Simulation summary

r2SCAN+U predicts that TlFePuO₆ (thallium iron plutonium oxide) (C2/c) has an electric field gradient V_zz at Tl of -44.6 ×10²¹ V/m², an electric field gradient asymmetry η at the thallium nucleus of 0.11, an electric field gradient V_zz at Fe of 2.61 ×10²¹ V/m² and an electric field gradient asymmetry η at the iron nucleus of 0.03.